DFT (r2SCAN) predicts that CuNbPtRh [I4̄m2] has a second-order elastic constant C11 of 310 GPa, a second-order elastic constant C12 of 206 GPa, a second-order elastic constant C13 of 203 GPa, a second-order elastic constant C33 of 354 GPa, a second-order elastic constant C44 of 116 GPa and a second-order elastic constant C66 of 160 GPa.
r2SCAN+rVV10 gives Te₅Ti₃ [P1̄] (remark: metallic, and in good metals electrons carry most of the heat) a bulk-to-shear modulus ratio of 1.40, a speed of longitudinal sound waves of 3.81 km s⁻¹, a shear sound velocity of 2.30 km s⁻¹, an average sound velocity of 2.54 km s⁻¹, a characteristic Debye temperature Θ of 256 K and a minimal lattice thermal conductivity (k_min) of 0.53 W m⁻¹ K⁻¹.
DFT (r2SCAN) gives O₁₂Sc₄Ti₃ [P1̄] a CBM effective mass of 8.40 mₑ.
DFT (r2SCAN) predicts that Hf5Sn3 [P63/mcm] (remark: metallic, and in good metals electrons carry most of the heat) has a bulk-to-shear modulus ratio of 2.25, a speed of longitudinal sound waves of 4.03 km s⁻¹, a shear sound velocity of 2.13 km s⁻¹, an average sound velocity of 2.38 km s⁻¹, a characteristic Debye temperature Θ of 254 K and a minimal lattice thermal conductivity (k_min) of 0.59 W m⁻¹ K⁻¹.
DFT (r2SCAN) gives As₆Ca₃Hf₂Zr [C2/m] a V/N of 22.9 Å³/atom.
DFT (r2SCAN) gives LiBa2TcH6 [P-3m1] an energy offset between the first and second valence bands of 0.00 eV.
r2SCAN+U+rVV10 predicts that Cl₇InMn₂Rb₂ [I4/mmm] has a ΔE_f of -1.75 eV per atom.
r2SCAN+rVV10 shifted to the HSE06 gap predicts that CsEu₂I₅ [P2₁/c] has a long-wavelength index of refraction of 1.92, a high-frequency dielectric constant of 3.68, a n at 589 nm of 1.96, a double refraction at long wavelengths of 0.001, a Δn at 589 nm of 0.003 and a constringence of 28.
DFT (r2SCAN) predicts that Ni3MnSe6 [R3] has a shear modulus μ of 34.5 GPa, a modulus of elasticity in tension of 90.8 GPa, a Poisson coefficient of 0.32, a crystallographic density D_x of 6.43 g/cm³, a bulk modulus −V(∂P/∂V) of 82.0 GPa and an A^U of 0.27.
DFT (r2SCAN) gives Pd7BiSb2 [I4/mmm] a shortest Pd–Sb distance of 2.64 angstrom and a shortest Pd–Bi distance of 2.91 angstrom.
DFT (r2SCAN) gives Ca2Zn3Sn [Fmmm] an absorptive part of the interband relative permittivity at 0.5 eV of 32, an absorptive part of the interband relative permittivity at 0.75 eV of 55, an absorptive part of the interband relative permittivity at 1 eV of 34, an absorptive part of the interband relative permittivity at 1.25 eV of 32, an absorptive part of the interband relative permittivity at 1.5 eV of 23 and an absorptive part of the interband relative permittivity at 2 eV of 20.
r2SCAN+rVV10 gives Hg2MnTa2Se6 [C2/m] a mean Bader basin volume V_Bader of Hg of 35.5 Å^3, a mean Bader basin volume V_Bader of Mn of 11.4 Å^3, a mean Bader basin volume V_Bader of Ta of 13.2 Å^3 and a mean Bader basin volume V_Bader of Se of 28.5 Å^3.